Computed values

| compound | space group | system | theory | phonon contribution to the basal-plane electrical resistivity at 300 K [μΩ-cm] | ρph(300 K) along c [μΩ-cm] | λ | average distance an electron travels between collisions at 300 K [nm] |
|---|---|---|---|---|---|---|---|
| TaIrGe | P-6m2 | - | r²SCAN | 19.99 | 24.48 | 0.254 | 12.43 |
| HfZn3Ga3 | R-3m, No. 166 | using the VZn3Ga3 cell parameters | r²SCAN | 13.25 | 19.35 | 0.334 | 12.55 |